Computed values

Br-modified H-Si(111) (originally one H on each top Si, 5.2 Br/nm² in place of H), recoil ejection of Br from the surface, outermost Br atom with 1 Br-Si bond to the surface, 4.904 eV recoil along the outward surface normal, 1.15 nm² cell, 0 K, single trajectory
functional: r2SCAN molecular dynamics
height gained by the bromine atom after 16.19 fs: 0.54 Å
height gained by the bromine atom after 33.79 fs: 1.04 Å
height gained by the bromine atom after 53.59 fs: 1.51 Å
height gained by the bromine atom after 82.19 fs: 2.03 Å
height gained by the bromine atom after 115.19 fs: 2.51 Å